DFT (PBE) gives LiHSbNbO6 (R3, No. 146) an average electron effective mass of 0.96 m₀.
PBEsol+U predicts that GeTiO3 (Amm2) (remark: doubtful) has an average electron effective mass of 1.74 m₀.
DFT (PBE) gives KCa4AsO3 (P-6m2, No. 187) an average electron effective mass of 0.38 m₀.
DFT (PBEsol) gives ordered Sn0.5Si0.5O2 (P21, No. 4) (under biaxial strain of +1% in the (010) plane, other dimensions fixed) an average electron effective mass of 0.54 m₀.